Simulation summary

Formula; Space group; Case; Theory; Remark; Result
amorphous indium gallium zinc oxide with an atomic ratio of In:Ga:Zn = 10:1:1; -; "In atom (bonded to 5 O; 3.72 Å from the defect) at an O vacancy (charge +2; the missing O was bonded to 4 In; nearest metals In at 2.2 Å, In at 2.5 Å, In at 2.6 Å, In at 2.6 Å and In at 3.7 Å)"; r²SCAN; "not checked against measurements; a learned potential made the glass; without the cell's charged background, about 0.2 eV higher per unit of positive charge; with the core hole its sign may differ"; "In 1s binding energy shift in the initial-state approximation, relative to the In mean in the pristine film 0.47 eV; defect-induced initial-state shift in the In 1s binding energy of the same atom 0.36 eV"
neutral loss of SiH3O on electron ionization of gaseous SiCl2(OSiH3) (products: SiCl2⁺ + SiH3O + 2 e⁻); -; -; CCSD(T)//ωB97X-D3(BJ); not checked against measurements; minimum energy thermochemically required for the reaction at 0 K 13.47 eV
hydroxylated monoclinic HfO2(-111), with 2.3 terminal OH and 2.3 bridging OH per nm², after replacing 1.5 OH per nm² by Cl; -; 1.31 nm² cell; HSE06//r2SCAN+rVV10; -; "E_HOMO of the slab (vs. vacuum level) -7.60 eV; E_CBM − E_vac of the slab -1.81 eV"
HfSiO4; #141; O vacancy defect (Vac_O), lowest-energy configuration for each charge state; HSE06; not checked against measurements; "ε(+2/0) − E_VBM at ΔV/V = -1.5% (hydrostatic) 3.301 eV; ε(+2/0) − E_VBM at ΔV/V = +1.5% (hydrostatic) 3.422 eV; ε(+2/0) − E_VBM at -2% biaxial (001) strain 3.263 eV; ε(+2/0) − E_VBM at +2% biaxial (001) strain 3.439 eV; ε(+2/0) − E_VBM for the lowest-energy orientation under [100] uniaxial stress at -1% strain 3.379 eV; ε(+2/0) − E_VBM for the lowest-energy orientation under [100] uniaxial stress at +1% strain 3.429 eV"
gas-phase dissociative ionization e⁻ + SiMe(OH)2 → SiMe(OH)⁺ + OH + 2 e⁻; -; -; PBE0-D3(BJ)//ωB97X-D3(BJ); not checked against measurements; minimum energy thermochemically required for the reaction at 0 K 11.97 eV
gas-phase dissociative ionization e⁻ + ZrCl4(OMe2) → ZrCl3(OMe2) + Cl⁺ + 2 e⁻; -; -; PBE0-D3(BJ)//ωB97X-D3(BJ); not checked against measurements; minimum energy thermochemically required for the reaction at 0 K 17.64 eV
the aqueous cleavage of the Si-O bond of SiF3-OSi(OH)F2 (a cluster model of SiO2) by HF with H3O⁺; -; 3 further explicit waters, etchant at 1 mol/L, its parts already together, associative path; ωB97M-V/SMD//B3LYP-D4; "this method missed its lab check; the change with temperature is unreliable"; "effective activation Gibbs energy at 80 °C (maximum rise above the lowest preceding minimum, reactants included) 52.1 kJ mol⁻¹; log₁₀(k_TST/s⁻¹) per bond (80 °C, [preassociated etchant] = 1 M) 5.2"
the reaction CH3CH* → CH3C* + H* on W(110); -; -; rev-vdW-DF2; -; "C-H separation at the saddle point for the dissociating bond 1.41 angstrom; magnitude of the imaginary frequency at the transition state in the rigid-slab approximation 577 cm⁻¹; transition-state net Bader charge of the adsorbate -0.91 e"
surface reaction AlH3Cl* + TiCl3* → TiHCl3* + AlH2Cl* on the Al-terminated γ-TiAl(110) surface; -; -; rev-vdW-DF2; -; "Al-H separation at the saddle point for the dissociating bond 2.17 angstrom; H-Ti separation at the saddle point for the nascent bond 2.69 angstrom; magnitude of the imaginary frequency at the transition state in the rigid-slab approximation 505 cm⁻¹; transition-state net Bader charge of the adsorbate -2.93 e; ΔE_ZPE‡ for the forward reaction -0.03 eV"
hydroxylated α-Al2O3(0001) surface with 15.3 bridging OH groups per nm²; -; "band of the bend of OH bonded to two Al (mixed with the bend of OH bonded to two Al and Hf; the higher in wavenumber of 2 such; 5 modes per cell) at the reacting site after the step O-H* + HfI4 → O-HfI3* + HI, cell area 1.4 nm²"; rev-vdW-DF2; "such values missed their lab check in r2SCAN+rVV10; the product may have lower forms"; intensity-weighted mean harmonic frequency 880 cm⁻¹
non-crystalline Al2O3 layer over a non-crystalline InGaZnO4 underlayer; -; "In atom (bonded to 5 O at 2.14 to 2.22 Å; 0.6 Å into the amorphous Al2O3 from the interface) in a stack"; HSE06 ΔSCF; "atoms' shifts narrowly missed their lab check; one small model of the interface; the band offset between the layers probably has the wrong sign"; E_B − ⟨E_B⟩ for In 3d (average taken inside the amorphous InGaZnO4) 0.11 eV
α-cristobalite SiO2(101) with 4.9 single silanols per nm²; -; band of the O-H stretch of OH bonded to Si (3 modes per cell) at the reacting site before the step O-H* + HfBr4 → O-HfBr3* + HBr, 1.6 nm² cell; r2SCAN+rVV10; such values missed their lab check in r2SCAN+rVV10; "intensity-weighted mean harmonic frequency 3772 cm⁻¹; Morse-corrected vibrational frequency 3582 cm⁻¹; ν̃_harm with H replaced by ²H 2747 cm⁻¹"
amorphous In-Ga-Zn oxide (In:Ga:Zn = 5:1:3); -; O atom (neighbours Zn at 1.98 Å (which has 6 O), In at 2.07 Å (6 O), In at 2.11 Å (6 O)), defect-free, quenched sample 1; LAK ΔSCF on r2SCAN geometries; "not checked against measurements; a learned potential made the glass"; XPS chemical shift ΔE_b of the O 1s level relative to its mean in the defect-free film -0.89 eV
P21/c monoclinic phase of Hf0.5Zr0.5O2 with Y dopants on 12.5% of cation sites and Nb co-dopants on 12.5%; -; 0 GPa, Hf12Zr12Y4Nb4O64 quasirandom supercell, single configuration; HSE06 on r2SCAN+rVV10 geometries; not checked against measurements; "ΔE_HOMO relative to the polar Pca2_1 phase, aligned at the anions -0.01 eV; ΔE_CBM vs polar Pca21 phase (anion alignment) -0.18 eV"
isolated neutral He–Ca atom pair; -; spin treatment: unrestricted, state: lowest found; scalar-relativistic r2SCAN; -; "mean-square total spin ⟨S²⟩ at a distance of 0.05 Å 6.00; mean-square total spin ⟨S²⟩ at a distance of 0.07 Å 6.00; mean-square total spin ⟨S²⟩ at a distance of 0.1 Å 6.00; mean-square total spin ⟨S²⟩ at a distance of 0.125 Å 6.00; mean-square total spin ⟨S²⟩ at a distance of 0.15 Å 2.12; mean-square total spin ⟨S²⟩ at a distance of 0.2 Å 2.01"
a-Ga-Zn-O (cation ratio Ga:Zn = 5:1); -; Ga atom (bonded to 4 O at 1.81 to 1.85 Å), quenched sample no. 2, free of defects; r²SCAN; "such values missed their lab check; a learned potential made the glass"; "⁷¹Ga quadrupolar coupling constant C_Q 11.9 MHz; quadrupolar asymmetry parameter η_Q 0.57"
gaseous GaMe2Et; -; name: ethyldimethylgallium; r2SCAN-D4//ωB97X-D3(BJ); not checked against measurements; adiabatic ionization energy 7.84 eV
a-In-Zn-O (cation ratio In:Zn = 1:1); -; "Zn atom (bonded to 4 O; 3.08 Å from the defect) at an O vacancy holding one H (charge -1; as H on metal; the missing O was bonded to 2 In and 1 Zn; nearest metals In at 1.9 Å, Zn at 2.1 Å, In at 2.2 Å, In at 3.2 Å and Zn at 3.6 Å)"; r²SCAN; "such values missed their lab check; a learned potential made the glass; the structure isn't a minimum in HSE06; it may ionize in a larger cell; metals trap two of the electrons, and in HSE06 such forms are almost never as stable as charge +1"; "zinc-67 quadrupolar coupling C_Q 17.0 MHz; quadrupolar asymmetry parameter η_Q 0.47"
cyclo[C(CH2CH2)CHCHCHCHCH](ads) + O(ads) → cyclo[C(CHCH2)CHCHCHCHCH](ads) + OH(ads) on Ru(10-15); -; -; harmonic transition-state theory on RPBE//rev-vdW-DF2; a lower path, on which other bonds change too, may exist; "log10 of the forward rate constant in s⁻¹ at 200 °C, per site at unit coverages -7.8; log10 of the forward rate constant in s⁻¹ at 300 °C, per site at unit coverages -4.2; log10 of the forward rate constant in s⁻¹ at 400 °C, per site at unit coverages -1.7; log₁₀(k_−1/s⁻¹), reverse step, per site with θ = 1 for each reacting adsorbate, T = 300 °C -6.6"
4H-SiC; #186; P–H complex (P_Si–H_i), 4H polytype, charge +1, spin 1/2, on the hexagonal site of Si, about C3v symmetry, nucleus: Si with 4 C at 1.86 to 1.93 Å, 2.65 Å from the atom with the most spin, mean of 3 alike; HSE06; this charge is never the stable one; "Voronoi spin population of the atom 0.034 electrons; s-projected spin magnetization within the atom's PAW sphere 0.005 electrons; integrated d spin density inside the atomic PAW sphere 0.010 electrons"
HfO2 in the antipolar Pbca structure with a cation-site Si doping level of 6.25%; -; epitaxially strained to the (111) plane of the polar phase at +1% biaxial strain, in its own lowest-energy orientation, single Hf30Si2O64 SQS; HSE06 on r2SCAN+rVV10 geometries; not checked against measurements; "highest occupied electronic level measured from that of the polar Pca2_1 film, with energies lined up at the anions 0.15 eV; conduction-band-minimum shift from the polar Pca21 film's value, anion-aligned -0.38 eV"
clean Pt(111); -; one impact of a neutral 6.8 eV Xe atom, target at 0 K, bombarded at 45° to the normal, line of incidence 1.59 and 1.69 Å from two Pt atoms in the top surface plane, depth zero at the highest host atom, negative on the vacuum side; r2SCAN molecular dynamics; one trajectory, not a mean; "projectile depth after 113.7 fs -1.90 angstrom; projectile depth after 136.4 fs -1.83 angstrom; projectile depth after 193.3 fs -2.31 angstrom; projectile depth after 246.8 fs -3.06 angstrom; projectile depth after 299.8 fs -3.82 angstrom; projectile depth after 353.2 fs -4.58 angstrom"
Ta(CH3O)* + H* → Ta* + CH3OH* step on the Si-terminated (10-12) facet of TaSi2; -; -; RPBE//rev-vdW-DF2; this method puts whole depositions too far uphill; reaction energy relative to isolated adsorbed species, without coadsorbate interactions 2.30 eV
an isolated pair of neutral S and Rb atoms; -; lowest electronic state found, classical scattering by the repulsive part of the potential, by centre-of-mass energy; scalar-relativistic PBE0; not checked against measurements; "σ_MT(E = 100 eV) 4.05 Å²; σ_MT(E = 300 eV) 2.37 Å²; σ_MT(E = 1000 eV) 1.13 Å²; σ_MT(E = 3000 eV) 0.533 Å²"
one Sr atom on a free-standing pristine MoS2 monolayer with the trigonal prismatic 1H structure; -; -; HSE06+rVV10 on r2SCAN+rVV10 geometries; the same calculation in r2SCAN+rVV10 missed its lab check; "maximum binding energy over all sites, relative to the free atom (positive = bound) 1.64 eV; relative energy of the permeation transition state (reference: isolated atom) 6.81 eV"
clean (110) surface of tungsten in comparison with amorphous Al2O3 bearing 7.2 OH per square nanometer; -; "initial uptake of tetrakis(dimethylamido)hafnium after the inhibitor bis(dimethylamino)dimethylsilane (100 Pa; a full layer wherever it stays), gas-phase precursor at a pressure of 10 Pa"; transition-state theory on r2SCAN+rVV10 (no better than guessing on published processes); "this method missed its lab check on sticking probabilities; first steps on ideal surfaces, not a film's selectivity; one patch of a glass that a learned potential made; the slab has a lower form; this approach missed its lab check on selectivity; uptake on W(110) may be too high"; log10 of the uptake selectivity for W(110) over Al2O3 (ratio of rates) at 150 °C -11.0
H-terminated Si(100)-(2×1) (one H per dimer atom); -; "O atom (in C5H9O2; bonded to H and C; donating an H bond to O) of reacted acetylacetone (enol) (turned into C5H9O2 (with H from the slab, on Si)), areal coverage of 0.85 per square nanometer"; HSE06 ΔSCF on r2SCAN+rVV10 geometries; other products may be lower; oxygen 1s ionisation energy referred to the adsorbate-free surface's vacuum level after calibration against a single measured line 537.30 eV
reaction Al(MeCp)(CH3)* → Al(MeCp)* + CH3* on Al/Sc-terminated Al3Sc(111); -; -; optB88-vdW//rev-vdW-DF2; the same calculation in rev-vdW-DF2 missed its lab check; energy barrier for the surface reaction from the adsorbed initial state 0.72 eV
gas-phase reaction VCl3(SMe) → VCl3 + SMe; -; -; CCSD(T)//PBE0-D3(BJ); "not checked against measurements; the program warned about an electronic state"; bond dissociation enthalpy at 298 K 248.2 kJ mol⁻¹
amorphous Ga2O3; -; "Ga atom (bonded to 4 O; to 5 O without the defect; 2.78 Å from the defect) at interstitial H (charge -1; as a hydroxyl; nearest metals Ga at 2.6 Å, Ga at 2.6 Å, Ga at 2.8 Å, Ga at 2.9 Å and Ga at 3.1 Å)"; r²SCAN; "such values missed their lab check; a learned potential made the glass; metals trap two of the electrons, and in HSE06 such forms are almost never as stable as charge +1; includes a lasting rearrangement of the glass"; "⁷¹Ga quadrupolar coupling constant C_Q 25.5 MHz; quadrupolar asymmetry parameter η_Q 0.26"
the gas-phase dissociation Ga(iPr) → Ga + iPr; -; -; CCSD(T)//ωB97X-D3(BJ); not checked against measurements; D_0 2.28 eV
amorphous phase of InGaZnO4 (270 K/ps quench); -; "O atom (bonded to 1 Ga and 3 Zn; 3.23 Å from the defect) at an O vacancy (charge 0; the missing O was bonded to 2 In and 2 Zn; nearest metals In at 1.4 Å, Zn at 2.0 Å, Zn at 2.0 Å, Zn at 3.3 Å and Ga at 3.3 Å)"; LAK on r2SCAN geometries; "such values missed their lab check; a learned potential made the glass; the structure isn't a minimum in HSE06; includes a lasting rearrangement of the glass"; ¹⁷O NMR quadrupolar coupling parameter C_Q -3.09 MHz